| Crystal | Symmetry | Case | Theory | m_h* (harmonic average over directions) [m₀] | Energy relative to the unstrained structure [meV per atom] | Mean in-plane stress (negative in compression) [GPa] |
|---|---|---|---|---|---|---|
| ordered Hf0.25Ti0.75O2 | #65 | -3% equibiaxial strain in (100) | r²SCAN | 2.447 | 40.59 | -20.79 |